Simulation summary

## amorphous InGaZnO4 of low density (5.24 g/cm³), random O atom, defect-free
r2SCAN with a full core hole results
remark: such values missed their lab check; a learned potential made the glass
centroid of the O K-edge absorption (over 528 to 548 eV, with 1 eV broadening, calibrated to ZnO's measured peak, mean over 64 sites): 538.52 eV
centroid of the O K-edge absorption (over 528 to 548 eV, with 1 eV broadening, calibrated to ZnO's measured peak, lowest of 64 sites): 538.01 eV
centroid of the O K-edge absorption (over 528 to 548 eV, with 1 eV broadening, calibrated to ZnO's measured peak, highest of 64 sites): 539.19 eV
scatter (1σ) of the centroid of the O K-edge absorption (over 64 sites): 0.22 eV
centroid of the O K-edge absorption (over 528 to 548 eV, with 1 eV broadening, calibrated to ZnO's measured peak, mean over the 6 sites where it's bonded to 2 Ga and 1 Zn): 538.67 eV
centroid of the O K-edge absorption (over 528 to 548 eV, with 1 eV broadening, calibrated to ZnO's measured peak, mean over the 3 sites where it's bonded to 3 Ga): 539.02 eV